Computed values

HSE06 gives the point defect Cl_{P} in gallium phosphide (q = +2) an isotropic on-site force constant of Cl of 2.4 eV/Å².
PBEsol gives Cl on C's site in 4H-SiC (P63mc) (4H polytype, hexagonal (h) C site, charge +3) (remark: from a small supercell, whose images affect the defect strongly) an on-site force constant of Cl along the softest direction of 10.1 eV/Å², an intermediate principal value of the onsite force-constant tensor Φii of the chlorine atom of 10.2 eV/Å² and an on-site force constant of Cl along the stiffest direction of 10.2 eV/Å².
HSE06 predicts that Cl on O's site in MgO (Fm-3m) (charge +1) has an isotropic on-site force constant of Cl of 14.6 eV/Å².